First-principles data

zinc-blende ZnS, interstitial Cu (Cu_i) diffusion, q = +1 / RPA+ on HSE06's orbitals (remark: this method missed its lab check) / migration barrier in all three dimensions 0.47 eV
bixbyite yttrium(III) oxide, interstitial Mg (Mg_i) diffusion, q = +2 / RPA+ on HSE06's orbitals (remark: this method missed its lab check) / migration barrier in all three dimensions 1.07 eV
SiC (F-43m), In migration by the interstitial mechanism, 3C, charge +3 / DFT-r2SCAN / energy barrier for three-dimensional migration 3.60 eV
HfO2, Ag migration by the interstitial mechanism, polar orthorhombic, charge +1 / RPA+ on HSE06's orbitals (remark: this method missed its lab check) / migration energy along the [0 0 1] direction 1.29 eV
zinc-blende boron monoarsenide, interstitial Be (Be_i) diffusion, q = +2 / RPA+ on HSE06's orbitals (remark: this method missed its lab check) / migration barrier in all three dimensions 1.18 eV
TiW7 (Im-3m, No. 229), V_W migration, path: the easiest / r²SCAN on a learned potential's paths / migration energy ΔEm 2.23 eV
rutile titania, V_Ti-mediated W_Ti diffusion, q = -2 / DFT-r2SCAN / migration energy along [0 0 1] 2.36 eV / highest solute-jump saddle-point energy Esp 2.16 eV / upper-bound estimate of the three-dimensional migration energy barrier 3.34 eV
CaIrO3 (Cmcm), O migration by the vacancy mechanism, path: the easiest / r²SCAN on a learned potential's paths / migration energy ΔEm 2.40 eV
zircon-type ZrSiO4, interstitial Ga (Ga_i) diffusion, q = +1 / DFT-HSE06 / migration energy along [0 0 1] 0.11 eV
MoS2 (P63/mmc), Mg migration by the interstitial mechanism, bulk 2H, charge +2 / DFT-r2SCAN / barrier to migration along the (0 0 1) plane 1.08 eV
zinc-blende aluminium arsenide, interstitial P (P_i) diffusion, q = +1 / CCSD(T) embedded in RPA+ (remark: The program warned of embedding_orbital_count_uncertain) / migration barrier in all three dimensions 0.77 eV
BN, Cu migration by the interstitial mechanism, zinc-blende, charge +1 / DFT-HSE06 (remark: this method missed its lab check) / migration barrier in all three dimensions 0.45 eV
rock-salt potassium iodide, V_I migration, q = +1 / CCSD(T) embedded in RPA+ / migration energy for a nearest-neighbour jump of 5.02 Å 0.69 eV
Ca3Ni6GaB2 (R-3m), Ni migration by the vacancy mechanism, path: the easiest / r²SCAN on a learned potential's paths / migration energy ΔEm 1.61 eV
In2O3, C migration by the vacancy mechanism, bixbyite, on O's site, paired with a vacancy of O, charge 0 / DFT-r2SCAN (remark: r2SCAN's barrier changed by -0.36 eV from the smaller supercell to the larger, so it may not be converged in the cell's size; this method missed its lab check) / diffusion barrier (at least along [1 1 1]) 1.94 eV
corundum aluminium oxide, interstitial Zr (Zr_i) diffusion, q = +2 / DFT-HSE06 (remark: r2SCAN's value in the smaller cell, where this and the later corrections are taken, differs from the larger cell's by 0.22 eV; this method missed its lab check) / migration energy along the [0 0 1] direction 2.86 eV
zinc-blende cadmium(II) telluride, interstitial Cl (Cl_i) diffusion, q = -1 / DFT-HSE06 (remark: this method missed its lab check) / migration barrier in all three dimensions 0.82 eV
Ge, B migration by the interstitial mechanism, diamond-cubic, charge +1 / RPA+ on r²SCAN's orbitals / migration barrier in all three dimensions 0.43 eV
WS2 (P63/mmc), F migration by the interstitial mechanism, bulk 2H, charge -1 / DFT-r2SCAN (remark: r2SCAN's barrier changed by -0.12 eV from the smaller supercell to the larger, so it may not be converged in the cell's size) / barrier to migration along the (0 0 1) plane 1.29 eV
rhombohedral yttrium oxide fluoride, interstitial H (H_i) diffusion, q = -1 / RPA+ on r²SCAN's orbitals (remark: this method missed its lab check) / migration barrier in all three dimensions 1.31 eV
SnO (P4/nmm), Ar migration by the interstitial mechanism, tetragonal, charge 0 / DFT-HSE06 (remark: The lowest form's or the saddle's largest moves, in the smaller cell and then in HSE06, add up to over 0.8 Å, so HSE06's value is less sure) / barrier to migration along the (0 0 1) plane 0.13 eV
GaN (P63mc), Na migration by the interstitial mechanism, wurtzite, charge +1 / DFT-HSE06 / migration energy along [0 0 1] 2.50 eV
Dy2Mn12P7 (P-6, No. 174), V_P migration, path: the easiest / r²SCAN on a learned potential's paths / migration energy ΔEm 0.42 eV
α-quartz germanium oxide, V_O-mediated N_O diffusion, q = +1 / RPA+ on r²SCAN's orbitals (remark: r2SCAN's barrier changed by -0.34 eV from the smaller supercell to the larger, so it may not be converged in the cell's size; In r2SCAN a form with the empty site further from the guest, or the host further rearranged, lies up to 1.4 eV below the lowest compact form; The r2SCAN search in 243 sites also met a path whose top is at only about 2.0 eV; this method missed its lab check) / migration barrier in all three dimensions 2.87 eV